Computed values

- Hf$_{3}$Zr$_{3}$GeSb$_{2}$ (P-62m, #189), Sb-121 Moessbauer spectrometry: r2SCAN isomer shift against InSb (Sb) 2.43 mm/s, quadrupole coupling (Sb) -1.80 mm/s, field gradient Vzz (Sb) 4.11 ×10²¹ V/m², field gradient's asymmetry (Sb) 0.00
- BaMnSbF (P4/nmm, #129), Sb-121 Moessbauer spectrometry: r2SCAN+rVV10 isomer shift against InSb (Sb) 1.42 mm/s, quadrupole coupling (Sb) 1.52 mm/s, field gradient Vzz (Sb) -3.46 ×10²¹ V/m², field gradient's asymmetry (Sb) 0.00
- SrRuSbO$_{6}$ (P312, #149), Sb-121 Moessbauer spectrometry: r2SCAN isomer shift against InSb (Sb) 7.20 mm/s, quadrupole coupling (Sb) -1.93 mm/s, field gradient Vzz (Sb) 4.40 ×10²¹ V/m², field gradient's asymmetry (Sb) 0.07
- Pb2SbAt (R-3m), 121Sb Mössbauer spectrum: r2SCAN+rVV10 isomer shift against InSb (Sb) 0.03 mm/s, quadrupole coupling (Sb) 2.36 mm/s, field gradient Vzz (Sb) -5.37 ×10²¹ V/m², field gradient's asymmetry (Sb) 0.00
- Pd$_{9}$Si$_{2}$Sb (P4/mmm, #123), Sb-121 Moessbauer spectrometry: r2SCAN isomer shift against InSb (Sb) 0.38 mm/s, quadrupole coupling (Sb) -2.14 mm/s, field gradient Vzz (Sb) 4.89 ×10²¹ V/m², field gradient's asymmetry (Sb) 0.00
- VSbO$_{2}$ (C2/m, #12), Sb-121 Moessbauer spectrometry: r2SCAN isomer shift against InSb (Sb) -5.30 mm/s, quadrupole coupling (Sb) -16.38 mm/s, field gradient Vzz (Sb) 37.4 ×10²¹ V/m², field gradient's asymmetry (Sb) 0.01
- TiVSb (Pmmn, #59), Sb-121 Moessbauer spectrometry: r2SCAN isomer shift against InSb (Sb) 2.40 mm/s, quadrupole coupling (Sb) -0.83 mm/s, field gradient Vzz (Sb) 1.90 ×10²¹ V/m², field gradient's asymmetry (Sb) 0.37
- C$_{12}$H$_{10}$Br$_{3}$N$_{2}$Sb (P-1, #2), Sb-121 Moessbauer spectrometry: r2SCAN+rVV10 isomer shift against InSb (Sb) -8.66 mm/s, quadrupole coupling (Sb) 5.80 mm/s, field gradient Vzz (Sb) 13.2 ×10²¹ V/m², field gradient's asymmetry (Sb) 0.99
- La$_{5}$PtSb$_{2}$ (Pbam, #55), Sb-121 Moessbauer spectrometry: r2SCAN+rVV10 isomer shift against InSb (Sb) 1.47 mm/s, quadrupole coupling (Sb) 1.61 mm/s, field gradient Vzz (Sb) -3.66 ×10²¹ V/m², field gradient's asymmetry (Sb) 0.32
- KTl$_{2}$SbBr$_{6}$ (R3, #146), Sb-121 Moessbauer spectrometry: r2SCAN+rVV10 isomer shift against InSb (Sb) -9.82 mm/s, quadrupole coupling (Sb) 0.07 mm/s, field gradient Vzz (Sb) -0.17 ×10²¹ V/m², field gradient's asymmetry (Sb) 0.00
- AgSn$_{2}$Sb$_{2}$ (C2/m, #12), Sb-121 Moessbauer spectrometry: r2SCAN+rVV10 isomer shift against InSb (Sb) -1.29 mm/s, quadrupole coupling (Sb) -0.36 mm/s, field gradient Vzz (Sb) 0.83 ×10²¹ V/m², field gradient's asymmetry (Sb) 0.87
- InVSbO$_{6}$ (C2/c, #15), Sb-121 Moessbauer spectrometry: r2SCAN isomer shift against InSb (Sb) 7.80 mm/s, quadrupole coupling (Sb) 3.32 mm/s, field gradient Vzz (Sb) -7.57 ×10²¹ V/m², field gradient's asymmetry (Sb) 0.67